DFT results

We ran r2SCAN meta-GGA on tetragonal Au$_{6}$InSb (P4/mmm, No. 123) and found that its plasma frequency is 5.92 eV, its rms Fermi velocity is 8.59 ×10⁵ m/s, its resistivity times mean free path is 12.6 ×10⁻¹⁶ Ω m², its lowest plasma frequency is 5.12 eV, its highest plasma frequency is 6.29 eV and its resistivity times mean free path along best axis is 11.4 ×10⁻¹⁶ Ω m². When orthorhombic BaAg$_{5}$In$_{2}$ (Immm, No. 71) is calculated with r2SCAN meta-GGA, the plasma frequency is 4.88 eV, the rms Fermi velocity is 7.21 ×10⁵ m/s, the resistivity times mean free path is 15.8 ×10⁻¹⁶ Ω m², the lowest plasma frequency is 4.33 eV, the highest plasma frequency is 5.45 eV and the resistivity times mean free path along best axis is 12.9 ×10⁻¹⁶ Ω m². When V2NiAl (P4/mmm) is calculated with r2SCAN meta-GGA, the plasma frequency is 3.98 eV, the rms Fermi velocity is 2.78 ×10⁵ m/s, the resistivity times mean free path is 9.68 ×10⁻¹⁶ Ω m², the lowest plasma frequency is 3.82 eV, the highest plasma frequency is 4.06 eV and the resistivity times mean free path along best axis is 8.67 ×10⁻¹⁶ Ω m². When monoclinic Ca$_{5}$GaBi$_{6}$ (C2/m, No. 12) is calculated with r2SCAN+rVV10, the plasma frequency is 4.92 eV, the rms Fermi velocity is 9.07 ×10⁵ m/s, the resistivity times mean free path is 19.4 ×10⁻¹⁶ Ω m², the lowest plasma frequency is 1.92 eV, the highest plasma frequency is 6.03 eV and the resistivity times mean free path along best axis is 13.0 ×10⁻¹⁶ Ω m². We ran r2SCAN+rVV10 on CsCl-type ThBi and found that its plasma frequency is 3.45 eV, its rms Fermi velocity is 5.03 ×10⁵ m/s, its resistivity times mean free path is 22.2 ×10⁻¹⁶ Ω m² and its spin polarisation of current is 23 %. We ran r2SCAN meta-GGA on tetragonal Sr$_{2}$MgPd$_{3}$Zn$_{4}$ (P-4m2, No. 115) and found that its plasma frequency is 4.97 eV, its rms Fermi velocity is 6.60 ×10⁵ m/s, its resistivity times mean free path is 14.4 ×10⁻¹⁶ Ω m², its lowest plasma frequency is 4.68 eV, its highest plasma frequency is 5.11 eV and its resistivity times mean free path along best axis is 13.1 ×10⁻¹⁶ Ω m². When Y2RhIrGa2 (Pmc21) is calculated with r2SCAN meta-GGA, the plasma frequency is 2.84 eV, the rms Fermi velocity is 2.96 ×10⁵ m/s, the resistivity times mean free path is 19.6 ×10⁻¹⁶ Ω m², the lowest plasma frequency is 2.46 eV, the highest plasma frequency is 3.34 eV and the resistivity times mean free path along best axis is 15.2 ×10⁻¹⁶ Ω m². We ran r2SCAN meta-GGA on orthorhombic Ni$_{5}$IrGe$_{2}$ (Pbam, No. 55) and found that its plasma frequency is 1.97 eV, its rms Fermi velocity is 1.72 ×10⁵ m/s, its resistivity times mean free path is 24.9 ×10⁻¹⁶ Ω m², its lowest plasma frequency is 1.95 eV, its highest plasma frequency is 2.01 eV and its resistivity times mean free path along best axis is 22.7 ×10⁻¹⁶ Ω m². When monoclinic Ca$_{2}$FePdO$_{6}$ (C2/m, No. 12) is calculated with r2SCAN+U, the plasma frequency is 1.33 eV, the rms Fermi velocity is 1.37 ×10⁵ m/s, the resistivity times mean free path is 43.7 ×10⁻¹⁶ Ω m², the lowest plasma frequency is 1.17 eV, the highest plasma frequency is 1.54 eV and the resistivity times mean free path along best axis is 35.0 ×10⁻¹⁶ Ω m². When orthorhombic RuCuZn$_{6}$ (Cmmm, No. 65) is calculated with r2SCAN meta-GGA, the plasma frequency is 4.56 eV, the rms Fermi velocity is 5.27 ×10⁵ m/s, the resistivity times mean free path is 13.6 ×10⁻¹⁶ Ω m², the lowest plasma frequency is 3.90 eV, the highest plasma frequency is 4.90 eV and the resistivity times mean free path along best axis is 12.1 ×10⁻¹⁶ Ω m². When Y5PdTe4 (I4/m) is calculated with r2SCAN+rVV10, the plasma frequency is 1.88 eV, the rms Fermi velocity is 2.53 ×10⁵ m/s, the resistivity times mean free path is 38.8 ×10⁻¹⁶ Ω m², the lowest plasma frequency is 1.59 eV, the highest plasma frequency is 2.01 eV and the resistivity times mean free path along best axis is 35.1 ×10⁻¹⁶ Ω m². We ran r2SCAN meta-GGA on La3Rh4In4 (Immm) and found that its plasma frequency is 3.26 eV, its rms Fermi velocity is 4.22 ×10⁵ m/s, its resistivity times mean free path is 21.0 ×10⁻¹⁶ Ω m², its lowest plasma frequency is 2.58 eV, its highest plasma frequency is 4.04 eV and its resistivity times mean free path along best axis is 14.2 ×10⁻¹⁶ Ω m². We ran r2SCAN meta-GGA on rhombohedral Ca$_{6}$In$_{5}$N (R-3c, No. 167) and found that its plasma frequency is 2.04 eV, its rms Fermi velocity is 3.02 ×10⁵ m/s, its resistivity times mean free path is 40.0 ×10⁻¹⁶ Ω m², its lowest plasma frequency is 1.80 eV, its highest plasma frequency is 2.44 eV and its resistivity times mean free path along best axis is 30.9 ×10⁻¹⁶ Ω m². We ran r2SCAN meta-GGA on orthorhombic IrGe$_{2}$ (Pnnm, No. 58) and found that its plasma frequency is 5.03 eV, its rms Fermi velocity is 6.58 ×10⁵ m/s, its resistivity times mean free path is 13.4 ×10⁻¹⁶ Ω m², its lowest plasma frequency is 3.75 eV, its highest plasma frequency is 6.77 eV and its resistivity times mean free path along best axis is 7.86 ×10⁻¹⁶ Ω m². We ran r2SCAN meta-GGA on tetragonal Co$_{2}$AuAl$_{3}$ (P4/mmm, No. 123) and found that its plasma frequency is 5.83 eV, its rms Fermi velocity is 8.20 ×10⁵ m/s, its resistivity times mean free path is 12.7 ×10⁻¹⁶ Ω m², its lowest plasma frequency is 4.87 eV, its highest plasma frequency is 6.26 eV and its resistivity times mean free path along best axis is 11.1 ×10⁻¹⁶ Ω m². We ran r2SCAN meta-GGA on orthorhombic Pd$_{7}$Al$_{2}$Si$_{2}$ (Imm2, No. 44) and found that its plasma frequency is 3.80 eV, its rms Fermi velocity is 6.11 ×10⁵ m/s, its resistivity times mean free path is 22.5 ×10⁻¹⁶ Ω m², its lowest plasma frequency is 3.16 eV, its highest plasma frequency is 4.44 eV and its resistivity times mean free path along best axis is 16.0 ×10⁻¹⁶ Ω m². When tetragonal CaNi$_{4}$SbAs$_{2}$ (P4/mmm, No. 123) is calculated with r2SCAN meta-GGA, the plasma frequency is 4.37 eV, the rms Fermi velocity is 4.37 ×10⁵ m/s, the resistivity times mean free path is 11.9 ×10⁻¹⁶ Ω m², the lowest plasma frequency is 3.45 eV, the highest plasma frequency is 4.76 eV and the resistivity times mean free path along best axis is 10.2 ×10⁻¹⁶ Ω m². We ran r2SCAN meta-GGA on monoclinic MnAmOTe$_{2}$ (C2/m, No. 12) and found that its plasma frequency is 1.86 eV, its rms Fermi velocity is 2.11 ×10⁵ m/s, its resistivity times mean free path is 35.5 ×10⁻¹⁶ Ω m², its lowest plasma frequency is 1.45 eV, its highest plasma frequency is 2.18 eV and its resistivity times mean free path along best axis is 29.4 ×10⁻¹⁶ Ω m². When ScNiSb (P63/mmc) is calculated with r2SCAN meta-GGA, the plasma frequency is 3.27 eV, the rms Fermi velocity is 3.81 ×10⁵ m/s, the resistivity times mean free path is 18.8 ×10⁻¹⁶ Ω m², the lowest plasma frequency is 3.08 eV, the highest plasma frequency is 3.62 eV and the resistivity times mean free path along best axis is 13.8 ×10⁻¹⁶ Ω m². We ran r2SCAN meta-GGA on tetragonal LaMg$_{2}$In (P4/mmm, No. 123) and found that its plasma frequency is 3.84 eV, its rms Fermi velocity is 5.12 ×10⁵ m/s, its resistivity times mean free path is 17.7 ×10⁻¹⁶ Ω m², its lowest plasma frequency is 3.51 eV, its highest plasma frequency is 3.99 eV and its resistivity times mean free path along best axis is 16.2 ×10⁻¹⁶ Ω m². We ran r2SCAN meta-GGA on BaAg2Al5 (Immm) and found that its plasma frequency is 4.95 eV, its rms Fermi velocity is 8.20 ×10⁵ m/s, its resistivity times mean free path is 17.2 ×10⁻¹⁶ Ω m², its lowest plasma frequency is 4.10 eV, its highest plasma frequency is 5.97 eV and its resistivity times mean free path along best axis is 12.3 ×10⁻¹⁶ Ω m². When tetragonal YCu$_{4}$P$_{3}$ (P4/nmm, No. 129) is calculated with r2SCAN meta-GGA, the plasma frequency is 2.95 eV, the rms Fermi velocity is 5.88 ×10⁵ m/s, the resistivity times mean free path is 34.6 ×10⁻¹⁶ Ω m², the lowest plasma frequency is 2.66 eV, the highest plasma frequency is 3.08 eV and the resistivity times mean free path along best axis is 32.6 ×10⁻¹⁶ Ω m². We ran r2SCAN+rVV10 on rhombohedral Ga$_{4}$Bi$_{3}$As (R3m, No. 160) and found that its plasma frequency is 0.87 eV, its rms Fermi velocity is 3.63 ×10⁵ m/s, its resistivity times mean free path is 259 ×10⁻¹⁶ Ω m², its lowest plasma frequency is 0.41 eV, its highest plasma frequency is 1.02 eV and its resistivity times mean free path along best axis is 191 ×10⁻¹⁶ Ω m². We ran r2SCAN meta-GGA on cubic Nb$_{3}$Te (Pm-3n, No. 223) and found that its plasma frequency is 4.64 eV, its rms Fermi velocity is 5.52 ×10⁵ m/s and its resistivity times mean free path is 12.9 ×10⁻¹⁶ Ω m².